Compound & Method & Remark & Result \\
\hline
single adsorbed niobium atom on bare (0001)-oriented theta-TaN terminated by its tantalum plane & transition-state theory on RPBE with rev-vdW-DF2's prefactor & the same calculation in r2SCAN+rVV10 missed its lab check on barriers; only a scale, as the barrier is under 3 kT & adatom hop rate per path along the easy diffusion direction at 250 °C 1e+11 s⁻¹; adatom hop rate per path along the easy diffusion direction at 400 °C 1.9e+11 s⁻¹ \\
single Cu adatom on the Co(0001) surface whose outermost layer is one-quarter Pt & transition-state theory on r2SCAN+rVV10 with RPBE's prefactor & not checked against measurements; the added element's arrangement is assumed & adatom hop rate per path along the easy diffusion direction at 25 °C 4.9e+08 s⁻¹; adatom hop rate per path along the easy diffusion direction at 100 °C 2.4e+09 s⁻¹; adatom hop rate per path along the easy diffusion direction at 250 °C 1.5e+10 s⁻¹; adatom hop rate per path along the easy diffusion direction at 400 °C 4e+10 s⁻¹ \\
single ruthenium adatom on Ru(0001) under a 1.5% biaxial compressive strain & transition-state theory on PBEsol with r2SCAN+rVV10's prefactor & not checked against measurements; functionals disagree on its spin & adatom hop rate per path along the easy diffusion direction at 25 °C 4500 s⁻¹; adatom hop rate per path along the easy diffusion direction at 100 °C 260000 s⁻¹; adatom hop rate per path along the easy diffusion direction at 250 °C 2.7e+07 s⁻¹; adatom hop rate per path along the easy diffusion direction at 400 °C 3.5e+08 s⁻¹ \\
single Cu adatom on the W(110) surface whose outermost layer is one-quarter Sb & transition-state theory on PBEsol with r2SCAN+rVV10's prefactor & not checked against measurements; the added element's arrangement is assumed & adatom hop rate per path along the easy diffusion direction at 25 °C 0.39 s⁻¹; adatom hop rate per path along the easy diffusion direction at 100 °C 150 s⁻¹; adatom hop rate per path along the easy diffusion direction at 250 °C 140000 s⁻¹; adatom hop rate per path along the easy diffusion direction at 400 °C 6.3e+06 s⁻¹ \\
single Co atom adsorbed on clean TiC(100) & transition-state theory on r2SCAN+rVV10 & this method missed its lab check on barriers & adatom hop rate per path along the easy diffusion direction at 25 °C 4.7e+10 s⁻¹; adatom hop rate per path along the easy diffusion direction at 100 °C 1.2e+11 s⁻¹ \\
Ru/Ir(2 ML)/Rh(111) (single adatom, pseudomorphic film) & transition-state theory on PBEsol & not checked against measurements; functionals disagree on its spin; the added element's arrangement is assumed & adatom hop rate per path along the easy diffusion direction at 25 °C 3e+07 s⁻¹; adatom hop rate per path along the easy diffusion direction at 100 °C 2.9e+08 s⁻¹; adatom hop rate per path along the easy diffusion direction at 250 °C 4e+09 s⁻¹; adatom hop rate per path along the easy diffusion direction at 400 °C 1.7e+10 s⁻¹ \\
single W adatom on a 1-ML pseudomorphic Zn overlayer on Cu(100) & transition-state theory on r2SCAN+rVV10 & not checked against measurements; the adatom is metastable, as it's lower once it enters or rearranges the surface; functionals disagree on its spin; the added element's arrangement is assumed & adatom hop rate per path along the easy diffusion direction at 25 °C 840 s⁻¹; adatom hop rate per path along the easy diffusion direction at 100 °C 65000 s⁻¹; adatom hop rate per path along the easy diffusion direction at 250 °C 9.2e+06 s⁻¹; adatom hop rate per path along the easy diffusion direction at 400 °C 1.4e+08 s⁻¹ \\
Mo monomer on monolayer WS$_{2}$ & transition-state theory on HSE06//r2SCAN+rVV10 with r2SCAN+rVV10's prefactor & the same calculation in r2SCAN+rVV10 missed its lab check on barriers; functionals disagree on its spin; only a scale, as the barrier is under 3 kT & adatom hop rate per path along the easy diffusion direction at 25 °C 7.7e+11 s⁻¹; adatom hop rate per path along the easy diffusion direction at 100 °C 9.3e+11 s⁻¹; adatom hop rate per path along the easy diffusion direction at 250 °C 1.2e+12 s⁻¹; adatom hop rate per path along the easy diffusion direction at 400 °C 1.3e+12 s⁻¹ \\
Mn/β-Si$_{3}$N$_{4}$(0001) (single adatom, clean surface) & transition-state theory on rev-vdW-DF2 with r2SCAN+rVV10's prefactor & the same calculation in r2SCAN+rVV10 missed its lab check on barriers; the surface is metastable, as it has a lower form & adatom hop rate per path along the easy diffusion direction at 25 °C 5.2e-11 s⁻¹; adatom hop rate per path along the easy diffusion direction at 100 °C 2e-06 s⁻¹; adatom hop rate per path along the easy diffusion direction at 250 °C 0.33 s⁻¹; adatom hop rate per path along the easy diffusion direction at 400 °C 250 s⁻¹ \\
Mo/W(2 ML)/Ta(110) (single adatom, pseudomorphic film) & transition-state theory on RPBE with r2SCAN+rVV10's prefactor & not checked against measurements; the added element's arrangement is assumed & adatom hop rate per path along the easy diffusion direction at 25 °C 0.036 s⁻¹; adatom hop rate per path along the easy diffusion direction at 100 °C 20 s⁻¹; adatom hop rate per path along the easy diffusion direction at 250 °C 28000 s⁻¹; adatom hop rate per path along the easy diffusion direction at 400 °C 1.5e+06 s⁻¹ \\
single Al adatom on the Ni(111) surface & transition-state theory on RPBE & the same calculation in r2SCAN+rVV10 missed its lab check on barriers; only a scale, as the barrier is under 3 kT & adatom hop rate per path along the easy diffusion direction at 25 °C 2e+11 s⁻¹; adatom hop rate per path along the easy diffusion direction at 100 °C 3.4e+11 s⁻¹; adatom hop rate per path along the easy diffusion direction at 250 °C 6.3e+11 s⁻¹; adatom hop rate per path along the easy diffusion direction at 400 °C 8.8e+11 s⁻¹ \\
a single Co adatom on Si(100)-(2×1), with one H on each dimer atom & transition-state theory on rev-vdW-DF2 with r2SCAN+rVV10's prefactor & the same calculation in r2SCAN+rVV10 missed its lab check on barriers; it lies within the top layers, so is no ordinary adatom & adatom hop rate per path along the easy diffusion direction at 25 °C 2e-10 s⁻¹; adatom hop rate per path along the easy diffusion direction at 100 °C 8e-06 s⁻¹; adatom hop rate per path along the easy diffusion direction at 250 °C 1.4 s⁻¹; adatom hop rate per path along the easy diffusion direction at 400 °C 1100 s⁻¹ \\
one Mo adatom on Mo(110) with substitutional Cr at x = 0.25 in the first atomic layer & transition-state theory on PBEsol & not checked against measurements; the added element's arrangement is assumed & adatom hop rate per path along the easy diffusion direction at 25 °C 7.1e-08 s⁻¹; adatom hop rate per path along the easy diffusion direction at 100 °C 0.00058 s⁻¹; adatom hop rate per path along the easy diffusion direction at 250 °C 17 s⁻¹; adatom hop rate per path along the easy diffusion direction at 400 °C 4900 s⁻¹ \\
individual P adatom on monolayer graphene & transition-state theory on r2SCAN+rVV10 & this method missed its lab check on barriers; functionals disagree on its spin; the prefactor is assumed, and may be tenfold off; only a scale, as the barrier is under 3 kT & adatom hop rate per path along the easy diffusion direction at 25 °C 5.7e+12 s⁻¹; adatom hop rate per path along the easy diffusion direction at 100 °C 7.3e+12 s⁻¹; adatom hop rate per path along the easy diffusion direction at 250 °C 1e+13 s⁻¹; adatom hop rate per path along the easy diffusion direction at 400 °C 1.4e+13 s⁻¹ \\
single Ru adatom on the Ir(110) surface & transition-state theory on r2SCAN+rVV10 with PBEsol's prefactor & this method missed its lab check on barriers; the program warned about an electronic state; functionals disagree on its spin; the slab's magnetism may be an artefact & adatom hop rate per path along the easy diffusion direction at 25 °C 0.00032 s⁻¹; adatom hop rate per path along the easy diffusion direction at 100 °C 0.43 s⁻¹; adatom hop rate per path along the easy diffusion direction at 250 °C 1600 s⁻¹; adatom hop rate per path along the easy diffusion direction at 400 °C 150000 s⁻¹ \\
Mn monomer on monolayer MoS$_{2}$ & transition-state theory on HSE06//r2SCAN+rVV10 with r2SCAN+rVV10's prefactor & the same calculation in r2SCAN+rVV10 missed its lab check on barriers; functionals disagree on its spin & adatom hop rate per path along the easy diffusion direction at 25 °C 3.2e+09 s⁻¹; adatom hop rate per path along the easy diffusion direction at 100 °C 1.4e+10 s⁻¹; adatom hop rate per path along the easy diffusion direction at 250 °C 7.1e+10 s⁻¹; adatom hop rate per path along the easy diffusion direction at 400 °C 1.8e+11 s⁻¹ \\
single Ir atom adsorbed on clean TiN(100) & transition-state theory on RPBE with r2SCAN+rVV10's prefactor & the same calculation in r2SCAN+rVV10 missed its lab check on barriers; the program warned about an electronic state & adatom hop rate per path along the easy diffusion direction at 25 °C 34000 s⁻¹; adatom hop rate per path along the easy diffusion direction at 100 °C 1.1e+06 s⁻¹; adatom hop rate per path along the easy diffusion direction at 250 °C 5.5e+07 s⁻¹; adatom hop rate per path along the easy diffusion direction at 400 °C 4.8e+08 s⁻¹ \\
a single Ru adatom on Ag(110) & transition-state theory on r2SCAN+rVV10 & this method missed its lab check on barriers; the adatom is metastable, as it's lower once it enters or rearranges the surface & adatom hop rate per path along the easy diffusion direction at 25 °C 74000 s⁻¹; adatom hop rate per path along the easy diffusion direction at 100 °C 2.4e+06 s⁻¹; adatom hop rate per path along the easy diffusion direction at 250 °C 1.3e+08 s⁻¹; adatom hop rate per path along the easy diffusion direction at 400 °C 1.1e+09 s⁻¹ \\
a single Mn adatom on monolayer WSe2 & transition-state theory on r2SCAN+rVV10 & this method missed its lab check on barriers & adatom hop rate per path along the easy diffusion direction at 25 °C 2.3e+10 s⁻¹; adatom hop rate per path along the easy diffusion direction at 100 °C 6.3e+10 s⁻¹ \\